Simulation summary

Calculations on a neutral copper vacancy in CuFeMn2O6 (space group #146) (40-atom simulation cell) with PBEsol yield a total magnetization of the cell of 3 Bohr magnetons and a largest atomic spin magnetic moment of 3.366 Bohr magnetons.
Calculations on CILa (space group #12) with PBE+D3(BJ) yield a volume per atom of 28 Å^3/atom.